monoclinic HfO2, Cr-for-Hf substitution, global-minimum configuration found for each charge state by hybrid DFT (HSE06) (remark: the supercell may bias an open shell's anisotropy; not checked against measurements) -> dE_f/dε_∥ ((001) biaxial strain, tension positive, charge state -2, EF = E_VBM) -163 meV/%, formation energy change per unit tensile strain under [100] uniaxial stress, q = -2, EF at the valence band maximum -85 meV/%
amorphous Ta2O5 with 4.7 OH per nm², reaction MoCl5 → MoCl4* + Cl* (with one of the surface's O pulled off it and onto the Mo in the product's settled form), 1.27 nm² cell by r2SCAN+rVV10 (remark: not checked against measurements; one patch of a glass that a learned potential made; other bonds change too; the slab has a lower form) -> reaction energy to the adsorbed products relative to the separated reactants (annealed surface) -2.68 eV
amorphous In-Ga-Zn oxide (In:Ga:Zn = 3:1:1), O atom (bonded to 2 In and 1 Ga; 3.03 Å from the defect) at interstitial H (charge -1; as a hydroxyl; nearest metals In at 2.6 Å, In at 2.6 Å, In at 3.2 Å, Ga at 3.3 Å and Zn at 3.7 Å) by DFT (r2SCAN) (remark: such values missed their lab check; a learned potential made the glass; metals trap two of the electrons, and in HSE06 such forms are almost never as stable as charge +1) -> ¹⁷O C_Q 5.39 MHz, quadrupolar asymmetry parameter ηQ 0.10
gas-phase dissociative ionization e⁻ + SiF3(OiPr) → SiF3⁺ + OiPr + 2 e⁻ by r2SCAN-D4//ωB97X-D3(BJ) (remark: not checked against measurements) -> thermochemical reaction threshold ΔE(0 K) 14.40 eV
the gas-phase dissociation GeH3(SH)⁻ → GeH2(SH) + H⁻ by ωB97M-V//ωB97X-D3(BJ) (remark: not checked against measurements; the ion is at best metastable) -> E_diss at 0 K 2.51 eV
amorphous mixed oxide of indium, gallium and zinc in the atomic proportions 2:1:1, Zn atom (bonded to 3 O; 3.62 Å from the defect) at an O vacancy holding one H (charge +1; as H on metal; the missing O was bonded to 3 In and 1 Zn; nearest metals Zn at 1.9 Å, In at 2.1 Å, In at 2.5 Å, In at 2.6 Å and Zn at 3.5 Å) by HSE06 on r2SCAN geometries (remark: such values missed their lab check; a learned potential made the glass) -> ⁶⁷Zn C_Q 57.8 MHz
the reaction Ta(N(CH3)2)3(NH2)* + H* → Ta(N(CH3)2)2(NH2)* + HN(CH3)2* on N-terminated ε-TaN(10-11) by harmonic transition-state theory on RPBE//rev-vdW-DF2 -> log10 of the site-normalized forward rate constant in s⁻¹ at unit coverages, 200 °C -7.6, log10 of the site-normalized forward rate constant in s⁻¹ at unit coverages, 300 °C -3.9, log10 of the site-normalized forward rate constant in s⁻¹ at unit coverages, 400 °C -1.3, log10 of the reverse rate constant in s⁻¹ at 300 °C, per site at unit coverages -7.8
interstitial H in non-crystalline In-Zn oxide of metal ratio In:Zn = 1:2, mean of the samples by DD-PBE0 + transition-state theory with r2SCAN prefactors (remark: a learned potential made the glass; the activation energy is too high, to judge by measurements) -> log10 defect diffusivity (cm²/s), 100 °C, EF at conduction band minimum, trapping at q = -1 -18.0, log10 defect diffusivity (cm²/s), 200 °C, EF at conduction band minimum, trapping at q = -1 -14.4, log10 defect diffusivity (cm²/s), 300 °C, EF at conduction band minimum, trapping at q = -1 -12.0, log10 defect diffusivity (cm²/s), 400 °C, EF at conduction band minimum, trapping at q = -1 -10.4
aqueous oxidation of the Si-Si bond of Si(OH)-Si under the dimer of a nine-atom cage cut from Si(100) and capped with H (a cluster model of silicon) by HO2⁻, stepwise oxidative pathway, 1 M etchant, 3 added explicit waters by ωB97M-V/SMD//B3LYP-D4 (remark: this method missed its lab check) -> maximum Gibbs energy rise from the reactants or any minimum to a later transition state at 25 °C 30.9 kJ mol⁻¹, log10 of the Eyring rate constant per bond (s⁻¹) at 25 °C and 1 M etchant 7.4
a free-standing (110) film of 4 cation layers cut from rutile (P42/mnm) TiO2, 2×1 cell, with 2 × (O replaced by NH) on each face per 38 Å² cell by r2SCAN+rVV10 (remark: not checked against measurements; sensitive to the arrangement of H; the k-mesh can miss a band edge) -> ionization energy averaged over both surfaces 5.86 eV, electron affinity χ (two-surface average) 3.64 eV, theoretical band gap (counting any surface states) 2.22 eV
α-cristobalite SiO2(101) precovered with 4.9 F/nm², with a further 4.9 HF/nm² adsorbed, removal of one surface atom as H2O(g), 1.63 nm² surface cell by HSE06//r2SCAN+rVV10 (remark: not checked against measurements; a rebuilt layer, which a real surface needn't reach; an upper bound) -> energy required for removal at the least strongly held site found, any ligands being taken from the surface 0.12 eV
reaction MoCl5* + Si* → MoCl4* + SiCl* on Si-terminated tetragonal MoSi2(112) precovered with 16.9 Si per nm², surface cell area 1.24 nm² by harmonic transition-state theory on rev-vdW-DF2 (remark: this method missed its lab check on clean surfaces' barriers; the surface itself rearranges; the layer rearranges into a lower form than its reference; the layer has a lower arrangement that the search missed; may be too fast, as any rise to the separated fragments isn't counted) -> log10 of the site-normalized forward rate constant in s⁻¹ at unit coverages, 200 °C 4.4, log10 of the site-normalized forward rate constant in s⁻¹ at unit coverages, 300 °C 5.8, log10 of the site-normalized forward rate constant in s⁻¹ at unit coverages, 400 °C 6.8
beta-Si3N4, interstitial Au, charge 0, spin 1/2, about C3h symmetry, nucleus: N with 3 Si at 1.75 to 1.77 Å, 2.54 Å from the atom with the most spin, mean of 3 alike by r2SCAN on HSE06 geometries (remark: in a test radical the isotropic part was over 25% off the all-electron value) -> ¹⁴N isotropic hyperfine coupling constant 13.4 MHz, nitrogen-14 anisotropic hyperfine parameter (A∥ − a)/2 4.72 MHz
bare GaN(10-10), ordered monolayer of the thiol C8H18S (R-SH → RS* + H*, R = octyl, H* on a surface anion), 3.04 molecules per nm², 1 per cell by optB88-vdW on rev-vdW-DF2 geometries (remark: this kind of calculation missed its lab check; such changes were mostly too negative) -> work function change upon coating (vacuum level shift, no band bending) -0.23 eV
Sn-doped orthorhombic Pbcn HfO2 with 6.25% of cation sites doped, zero pressure, one Hf30Sn2O64 SQS by DFT (r2SCAN) (remark: not checked against measurements) -> shortest axis of the pseudocubic unit cell 4.899 angstrom, intermediate pseudocubic lattice constant 5.220 angstrom, longest pseudocubic lattice constant 5.737 angstrom
gas-phase reaction Cu(acac)(PH3) → Cu(acac) + PH3, acac: acetylacetonato by CCSD(T)//PBE0-D3(BJ) -> BDE_298 131.6 kJ mol⁻¹